Simulation summary

SnSeTe (space group C2/m, #12) by HSE06 hybrid DFT (remark: doubtful: it includes the strain energy of another functional's geometry) -> formation energy -0.18 eV atom⁻¹
Mg2Cd2HgS5 (space group P1), Au substituting for Mg (site 2 of 2), 1 in 6 by r2SCAN meta-GGA -> unit-cell parameter a 4.149 angstrom, b-axis length 5.695 angstrom, lattice parameter c 10.86 angstrom, average bond length at the dopant site (4 nearest neighbors) 2.501 angstrom, relative change in volume per atom -0.183 %
La2CuNiRu2Ge4 (space group C222) by r2SCAN meta-GGA -> average distance d_avg from Cu to the 4 nearest atoms 2.458 angstrom
BaCaMn4Bi4 (space group Pm) by optB88-vdW (remark: not the ground state) -> D(E) averaged from about 0.4 eV below to about 0.4 eV above EF 0.743 states/eV per atom, spin polarisation of the electronic states near the Fermi level -20.18 %, largest local spin magnetic moment μ_spin 3.832 μB
manganese indium tantalum oxide (Mn2InTaO6) (space group R3, #146) by r2SCAN0 -> calculated maximum bandgap in the neighbourhood of the Fermi energy 5.031 eV, calculated E_LUMO − E_HOMO 5.031 eV, largest local spin magnetic moment μ_spin 4.429 μB
plutonium osmium silicide (PuOs2Si2) (space group I4/mmm, #139), (100)-oriented surface, film thickness 4.1 Å by TM (remark: doubtful) -> work function Φ 4.41 eV
Au-Cu-Sn compound AuCu5Sn6 (space group P-31m, #162), (11-20)-oriented surface, film thickness 10.8 Å by HISS -> D(E) averaged from about 0.2 eV below to about 0.2 eV above EF 0.321 states/eV per atom
RbAlS2 (space group Ama2), (110) surface, 7.8 Å film by r2SCAN meta-GGA -> calculated smallest valence-to-conduction band gap at the same k-point 3.052 eV
double perovskite CoCa2TeO6, (010)-oriented surface, film thickness 8.4 Å by DFT (PBEsol) -> net magnetic moment μ 0.37 μB/atom
Ti-Mn-Rh compound Ti4MnRh3 (space group P4/mmm, #123) by PET-OMat-S (machine-learned potential) -> Voigt–Reuss–Hill shear modulus 55.11 GPa, E_VRH 150.2 GPa, elastic stiffness c11 276.2 GPa, elastic stiffness c12 113.7 GPa, elastic stiffness c13 161.1 GPa, elastic stiffness c33 219.3 GPa
ordered Ta0.8Nb0.2C (space group I4/m, #87), (001)-oriented surface, film thickness 6.7 Å by HSE12s (remark: doubtful: it includes the strain energy of another functional's geometry) -> surface energy 1.73 J/m2
yttrium lutetium silicide (YLuSi2) (space group Pm, #6) by PET-MAD-S 1.6 (machine-learned potential) -> Voigt–Reuss–Hill shear modulus 60.04 GPa, E_VRH 144.4 GPa, mixing energy relative to YSi and LuSi in the Cmcm structure 19.46 meV atom⁻¹, Hill-averaged Poisson ratio 0.203, polycrystalline longitudinal sound velocity 5.013 km s⁻¹, S-wave velocity of the polycrystalline material 3.062 km s⁻¹
Fe2Co2PtNi (space group P-3m1), (11-20) surface, 8.1 Å film by DFT (PBEsol) -> net magnetic moment μ 1.64 μB/atom
Ti-Ta-Pt-Al compound Ti3TaPt2Al6 (space group Imm2, #44), neutral missing Ti atom (next to 10 Al and 2 Ti), pure-element reservoirs, 24-atom supercell by r2SCAN meta-GGA -> formation enthalpy 2.57 eV
Sc-Cu-Ga compound Sc2CuGa3 (space group P3m1, #156), (11-20)-oriented surface, film thickness 4.2 Å by DFT (PBEsol) -> surface energy 1.58 J/m2
Ta-Nb compound Ta2Nb5 (space group R-3m, #166), (10-11)-oriented surface, film thickness 7.9 Å by r2SCAN meta-GGA -> surface energy 2.62 J/m2
Ca3Al4Sn2 (space group P31m), As substituting for Sn, 1 in 6 by DFT-LDA -> D(E) averaged from about 0.4 eV below to about 0.4 eV above EF 0.351 states/eV per atom
bismuth telluride (BiTe2) (space group C2/m, #12), atomically thin sheet, 1 monolayer by optB86b-vdW -> VBM depth below vacuum 4.99 eV
magnesium yttrium silicide (Mg2YSi2) (space group P4/mmm, #123) by DFT (PBEsol) -> D(E) averaged from about 0.4 eV below to about 0.4 eV above EF 0.344 states/eV per atom
lutetium monogermanide (LuGe) (space group P21/m, #11) by r2SCAN meta-GGA -> K0 91 GPa
CaMgCu (space group P4/nmm), (100) surface, 8.5 Å film by DFT (PBEsol) -> surface energy 0.79 J/m2
Y-Al compound YAl (space group Pm-3m, #221), Sr dopant on an Y site, 1-in-16 replacement by SCAN (remark: doubtful: it includes the strain energy of another functional's geometry) -> substitutional energy 1.08 eV
ordered In0.625Ga0.375P (space group Cm, #8), Pb dopant on an In site (site 3 of 5), 1-in-15 replacement by HSE06 hybrid DFT (remark: doubtful: differences from other cells or methods may come from unequal k-meshes, smearings or other settings) -> calculated maximum bandgap in the neighbourhood of the Fermi energy 0.985 eV
Fe4Pt3Ni (space group C2/m), Co substituting for Pt (next to 8 Fe, 2 Ni and 2 Pt), 8.33% Co by DFT (PBEsol) -> D(E) averaged from about 0.4 eV below to about 0.4 eV above EF 0.848 states/eV per atom, spin polarisation of the electronic states near the Fermi level -25.13 %, net spin magnetisation per cell 51.74 μB, largest local spin magnetic moment μ_spin 2.839 μB
Sr-Mg-Pd compound SrMgPd (space group Pnma, #62) by DFT (PBEsol) -> K0 47 GPa
W-Ni-Zn compound WNi3Zn2 (space group P4/mmm, #123) by MACE-MPA-0 (machine-learned potential) -> formation energy -0.16 eV atom⁻¹
Co2Ge3O8 (space group C2/m, #12), (100)-oriented surface, film thickness 14.3 Å by DFT (PBEsol) -> work function Φ 4.77 eV
palladium germanide (Pd3Ge) (space group I4/mcm, #140), Cu dopant on a Pd site (13-fold site), 1-in-24 replacement by r2SCAN+D3(BJ)-ATM (remark: doubtful: it includes the strain energy of another functional's geometry) -> substitutional energy 0.51 eV
Mo3TaS7Se (space group P3m1, #156), Cl dopant on a Se site, 1-in-4 replacement by BEEF-vdW (remark: doubtful: it includes the strain energy of another functional's geometry) -> substitutional energy 0.57 eV
zirconium oxide (ZrO2) (space group Pca21, #29), vanadium dopant on a Zr site, 1-in-16 replacement by r2SCAN meta-GGA -> net spin magnetisation per cell 1 μB, largest local spin magnetic moment μ_spin 0.824 μB
ordered Mg0.25Cd0.25Zn0.5O (space group I-42m, #121), neutral Mg-on-Zn antisite, pure-element reservoirs, 32-atom supercell by HSE06 hybrid DFT (remark: doubtful: it includes the strain energy of another functional's geometry) -> formation enthalpy -2.38 eV
ordered Rb0.5Na0.5PbSb0.25As0.75 (space group Cm, #8) by PET-MAD-S 1.6 (machine-learned potential) -> formation energy -0.42 eV atom⁻¹